Calculated properties

Compound; Symmetry; Case; Functional; Result; experiment
hexagonal ZnO; P6₃mc; -; GW (G0W0 from r2SCAN); calculated band gap 3.0 eV; ZnO (phase not stated): band gap 3.4 eV (Zn-excess phosphor)
monoclinic CoP₂; P2₁/c; C-for-P substitution (C_P), on the 4e position, fractional coordinates 0.16, 0.13, 0.82; HSE06 hybrid DFT; "transition level above valence band (0/-1) 0.29 eV; transition level below conduction band (0/-1) 0.48 eV"; -
tetragonal Rb₄PuO₅; I4/m; -; r2SCAN meta-GGA; "effective density of valence states at 300 K 1.6e+21 per cm³; distance to the next valence band of its spin 0.00 eV; distance to the valence top of the other spin 1.05 eV"; -
amorphous Sb12In9Ge8Se71; -; -; r2SCAN with HSE06's shift; calculated Tauc gap 1.591 eV; -
tetragonal FeCoGaAl; I4̄m2; -; r2SCAN with spin–orbit coupling; "orbital moments (spins along c, Fe) 0.039 μB; orbital moments (spins along c, Co) 0.031 μB; orbital moments (spins along a, Fe) 0.047 μB; orbital moments (spins along a, Co) 0.037 μB"; -
cubic Li₂MgSi; P4̄3m; Fe-for-Mg substitution (Fe_Mg), Wyckoff site 3c, atomic coordinates 0, 0.5, 0.5; HSE06 hybrid DFT; "transition level above valence band (0/-1) 0.38 eV; transition level below conduction band (0/-1) 0.12 eV"; -
orthorhombic Y₃Au₂Zn₂Si₄; Immm; 197Au Mössbauer spectrum; r2SCAN meta-GGA; "quadrupole splitting (Au) -1.05 mm/s; field gradient Vzz (Au) -9.71 ×10²¹ V/m²; field gradient's asymmetry (Au) 0.37"; -
trigonal Na₂PdC₂; P3̄m1; hole transport; HSE06 with spin–orbit coupling; "Seebeck coefficient at 300 K (doping 1e+18 per cm³) 647 μV/K; Seebeck coefficient at 300 K (doping 1e+19 per cm³) 450 μV/K; Seebeck coefficient at 300 K (doping 1e+20 per cm³) 263 μV/K; Seebeck coefficient at 300 K (doping 1e+21 per cm³) 133 μV/K"; -